| Formula | Symmetry | Case | Method | Remark | ΔEf [eV] |
|---|---|---|---|---|---|
| ordered Ta₀.₅Nb₀.₅STe | P6̄m2, hexagonal | neutral Te monovacancy, 24-site supercell, all Δμ = 0 relative to the elemental phases | GGA-PBE | doubtful: it includes the strain energy of another functional's geometry | 1.14 |